DFT results

We ran PBE+D3(BJ) on rhombohedral Bi₂Sb₂Se₃Te₃ (R3m, no. 160) (remark: doubtful: the gap is so narrow that the bands may be inverted) and found that its me* is 0.12 m_0.

We ran DFT (PBEsol) on monoclinic CaHfO₈Ta₂ (P2, no. 3) (ε_[001] = -2.4%, uniaxial) (remark: doubtful) and found that its me* is 1.57 m_0.

When monoclinic GeSi (P2₁/m, no. 11) (+2% (001) biaxial strain) is calculated with DFT (LDA) (remark: doubtful), the me* is 0.29 m_0.

We ran DFT (PBE) on Hf3ZrO8 (I-42m) (+2% biaxial strain in the (001) plane, other dimensions held) and found that its me* is 0.85 m_0.